First-principles data

VGeO4 in I41md by PBEsol+DMFT → largest persistent d-electron local moment in the paramagnet 1.012 μ_B, highest instantaneous on-site magnetic moment of the d electrons 1.548 μ_B
BaCo2F6(11-20) surface in P-31m, 5.3 Å film by PBEsol+DMFT → largest persistent d-electron local moment in the paramagnet 2.933 μ_B, highest instantaneous on-site magnetic moment of the d electrons 2.945 μ_B
TiAgIn, (11-20) film, about 9 Å thick, with Mg for the outermost Ag by PBEsol+DMFT → largest persistent d-electron local moment in the paramagnet 0.594 μ_B, highest instantaneous on-site magnetic moment of the d electrons 1.790 μ_B, m*/m_band 1.397
beta′-TaRu by PBEsol+DMFT → largest persistent d-electron local moment in the paramagnet 0.103 μ_B, highest instantaneous on-site magnetic moment of the d electrons 1.501 μ_B, m*/m_band 1.080
Ti3Cr2C2N3 in R-3m, neutral Ti vacancy (V_Ti) (next to 3 C and 3 N), 40-atom cell by PBEsol+DMFT → largest persistent d-electron local moment in the paramagnet 2.411 μ_B, highest instantaneous on-site magnetic moment of the d electrons 2.839 μ_B
SrCoNiP2 in I-4m2, neutral P-on-Ni antisite defect (P_Ni), 25-atom cell by PBEsol+DMFT → largest persistent d-electron local moment in the paramagnet 0.266 μ_B, highest instantaneous on-site magnetic moment of the d electrons 1.397 μ_B
K2NiCl4 in I4/mmm by PBEsol+DMFT → largest persistent d-electron local moment in the paramagnet 1.880 μ_B, highest instantaneous on-site magnetic moment of the d electrons 1.912 μ_B
ZrNbCo4 in F-43m by PBEsol+DMFT → largest persistent d-electron local moment in the paramagnet 0.280 μ_B, highest instantaneous on-site magnetic moment of the d electrons 1.780 μ_B
MnRhPt6 in I4/mmm, Ag on the Rh site (Ag_Rh), 1 in 4 by PBEsol+DMFT → largest persistent d-electron local moment in the paramagnet 4.008 μ_B, highest instantaneous on-site magnetic moment of the d electrons 4.101 μ_B
MgMnPt2 in P4/mmm, Fe substituting for Mn, 1 in 8 by PBEsol+DMFT (remark: not the ground state) → largest persistent d-electron local moment in the paramagnet 3.937 μ_B, highest instantaneous on-site magnetic moment of the d electrons 4.031 μ_B
Nb4CrN5(100) surface in I4/m, 10.3 Å film by PBEsol+DMFT → largest persistent d-electron local moment in the paramagnet 3.766 μ_B, highest instantaneous on-site magnetic moment of the d electrons 3.914 μ_B
CoS26 in P1 by PBEsol+DMFT → largest persistent d-electron local moment in the paramagnet 1.165 μ_B, highest instantaneous on-site magnetic moment of the d electrons 1.541 μ_B
NiAs-type IrSn, Mn on the Ir site (Mn_Ir), 16.7% Mn by PBEsol+DMFT → largest persistent d-electron local moment in the paramagnet 3.601 μ_B, highest instantaneous on-site magnetic moment of the d electrons 3.735 μ_B
Cu3Au-type VIr3 by PBEsol+DMFT → largest persistent d-electron local moment in the paramagnet 0.141 μ_B, highest instantaneous on-site magnetic moment of the d electrons 1.818 μ_B
CrAsSe in Pca21, neutral Se-on-Cr antisite, 24-atom cell by PBEsol+DMFT → largest persistent d-electron local moment in the paramagnet 3.309 μ_B, highest instantaneous on-site magnetic moment of the d electrons 3.526 μ_B
defect chalcopyrite MnGa2Se4, Ge on the Ga site (Ge_Ga) (site 2 of 2), 10% Ge by PBEsol+DMFT → largest persistent d-electron local moment in the paramagnet 4.794 μ_B, highest instantaneous on-site magnetic moment of the d electrons 4.816 μ_B
CoPt2Ni in P4/mmm, (110) surface, 5.7 Å film by PBEsol+DMFT → largest persistent d-electron local moment in the paramagnet 1.872 μ_B, highest instantaneous on-site magnetic moment of the d electrons 2.008 μ_B
FeRh4Si2 in R-3m by PBEsol+DMFT → largest persistent d-electron local moment in the paramagnet 2.798 μ_B, highest instantaneous on-site magnetic moment of the d electrons 2.954 μ_B
CaIrO3-type MgGeO3, Co on the Mg site (Co_Mg), 1 in 6 by PBEsol+DMFT → largest persistent d-electron local moment in the paramagnet 2.901 μ_B, highest instantaneous on-site magnetic moment of the d electrons 2.919 μ_B
Hf4FeZn in P4/mmm by PBEsol+DMFT → largest persistent d-electron local moment in the paramagnet 0.340 μ_B, highest instantaneous on-site magnetic moment of the d electrons 1.690 μ_B, m*/m_band 1.169
NbAg2 in P6/mmm by PBEsol+DMFT → largest persistent d-electron local moment in the paramagnet 0.147 μ_B, highest instantaneous on-site magnetic moment of the d electrons 1.806 μ_B, m*/m_band 1.154
Zr4FeCu3 in P4/mmm, neutral Cu vacancy (V_Cu) (site 1 of 2), 32-atom cell by PBEsol+DMFT → largest persistent d-electron local moment in the paramagnet 0.701 μ_B, highest instantaneous on-site magnetic moment of the d electrons 1.844 μ_B
MnSn2 in I4/mcm by PBEsol+DMFT → largest persistent d-electron local moment in the paramagnet 3.002 μ_B, highest instantaneous on-site magnetic moment of the d electrons 3.287 μ_B
L12 Ni3Al, Fe on the Ni site (Fe_Ni), 1 in 24 by PBEsol+DMFT → largest persistent d-electron local moment in the paramagnet 2.324 μ_B, highest instantaneous on-site magnetic moment of the d electrons 2.589 μ_B
La2FePdO6 in R-3, neutral La vacancy (V_La), 30-atom cell by PBEsol+DMFT (remark: not the ground state) → largest persistent d-electron local moment in the paramagnet 4.522 μ_B, highest instantaneous on-site magnetic moment of the d electrons 4.577 μ_B
Mn6CN2 in P-31m by PBEsol+DMFT → largest persistent d-electron local moment in the paramagnet 1.524 μ_B, highest instantaneous on-site magnetic moment of the d electrons 2.461 μ_B, m*/m_band 3.407
Na2CoSnO4 in P2/m by PBEsol+DMFT → largest persistent d-electron local moment in the paramagnet 2.881 μ_B, highest instantaneous on-site magnetic moment of the d electrons 2.903 μ_B
Ti5In2Bi(100) surface in I4/mmm, 6.3 Å film by PBEsol+DMFT → largest persistent d-electron local moment in the paramagnet 0.517 μ_B, highest instantaneous on-site magnetic moment of the d electrons 1.768 μ_B, m*/m_band 1.394
Ru2CoAl2(001) surface in I4/mmm, 14.0 Å film by PBEsol+DMFT → largest persistent d-electron local moment in the paramagnet 1.599 μ_B, highest instantaneous on-site magnetic moment of the d electrons 1.925 μ_B, m*/m_band 2.842
Y2RuCo in Fm-3m, (110) surface, 9.4 Å film by PBEsol+DMFT → largest persistent d-electron local moment in the paramagnet 0.925 μ_B, highest instantaneous on-site magnetic moment of the d electrons 1.578 μ_B, m*/m_band 1.848
Co2NiCuAl4 in P4mm, Mn substituting for Ni, 1 in 4 by PBEsol+DMFT → largest persistent d-electron local moment in the paramagnet 0.602 μ_B, highest instantaneous on-site magnetic moment of the d electrons 1.901 μ_B
beta-CuCNS in P63mc, vanadium on the Cu site, 1 in 8 by PBEsol+DMFT → largest persistent d-electron local moment in the paramagnet 3.517 μ_B, highest instantaneous on-site magnetic moment of the d electrons 3.621 μ_B